First-principles data

Task: estimate the MS-B86bl result for a neutral Ru vacancy in Ru2RhAl3 (P4/mmm) (24-atom cell).
Answer: density of states within about 0.4 eV of the Fermi level 0.487 states/eV per atom

Q: What does PBEsol+SOC give for NbCrC2 (P4/mmm, #123)?
A: The density of states within about 0.4 eV of the Fermi level is 0.619 states/eV per atom, the largest spin moment on one atom is 1.784 μB and the largest orbital moment on one atom, in size is 0.023 μB.